First-principles data

rev-vdW-DF2 gives RuO2* on Ru(0001) a shortest ruthenium-ruthenium bond from adsorbate to surface of 2.30 angstrom, a shortest O–Ru bond length between adsorbate and surface of 2.03 angstrom and a d_Ru–O of the adsorbed species of 2.01 angstrom.